Simulation summary

rev-vdW-DF2 run on alpha-cristobalite SiO2 (101) surface carrying 4.9 × 10¹⁴ single silanols/cm², band of the O-H stretch of OH bonded to Zn (one mode per cell) at the reacting site before the step Zn-O-H* + HfCl4 → Zn-O-HfCl3* + HCl (earlier: ZnMe2 binds at O-H and loses Me as CH4, then H2O replaces the grafted group's Me with OH, releasing CH4), lateral cell size 1.6 nm² finished: d_avg of the bonds involved in the stretching mode = 0.971 Å